First-principles data

Within r²SCAN, the (001) surface of manganese iron silicide (MnFe$_5$Si$_4$) in C2/m is found to have a specific surface energy of 2.13 J/m2. Within r2SCAN+rVV10, the (211) surface of KTl4In5Se10 in I4/mcm is found to have a specific surface energy of 0.44 J/m2. The (10-12) surface of LiThCu$_4$ intermetallic in P6$_3$mc was studied in r²SCAN, where its specific surface energy equals 1.39 J/m2. The (210) surface of Cs8PdI6 in Pm-3m was studied in r2SCAN+rVV10 (remark: perhaps lowered by a distortion), where its specific surface energy equals 0.26 J/m2. Within r²SCAN, the (100) surface of hafnium germanide (Hf$_3$Ge) in P4$_2$/n is found to have a specific surface energy of 2.00 J/m2. Within r²SCAN, lithium metaarsenate(02-21) surface in R3c is found to have a specific surface energy of 0.80 J/m2. Si$_3$As$_2$H$_6$(301) surface in I2$_1$3 was studied in r²SCAN, where its specific surface energy equals 0.35 J/m2. Within r2SCAN+rVV10, Ba$_4$Zn$_5$As$_4$O$_3$(021) surface in C222$_1$ (another cut) is found to have a specific surface energy of 0.87 J/m2. Within r²SCAN, the (061) surface of Ho$_2$Ni$_2$Pb intermetallic in Cmmm (no spin) is found to have a specific surface energy of 1.20 J/m2. Hf$_5$Si$_3$B(11-22) surface in P6$_3$/mcm was studied in r²SCAN, where its specific surface energy equals 2.14 J/m2. Within r²SCAN, the (213) surface of MgHgSi2N4 in I-4 (remark: may be polar) is found to have a specific surface energy of 2.20 J/m2. The (0001) surface of zinc tungsten nitride (ZnWN$_2$) in P6$_3$/mmc was studied in r²SCAN (remark: may be polar), where its specific surface energy equals 1.86 J/m2. Within r²SCAN, CaBi$_4$Si$_3$O$_{13}$(10-12) surface in P6$_3$ (remark: may be polar) is found to have a specific surface energy of 0.90 J/m2. Na$_7$AgSi$_4$O$_{12}$(100) surface in P1 was studied in r²SCAN, where its specific surface energy equals 0.48 J/m2. Th$_4$Ge$_3$Bi(010) surface in Pmmm was studied in r2SCAN+rVV10, where its specific surface energy equals 1.25 J/m2. Within r2SCAN+rVV10, GdBi$_8$Ge$_7$SbTe$_{19}$(001) surface in Cm is found to have a specific surface energy of 0.16 J/m2.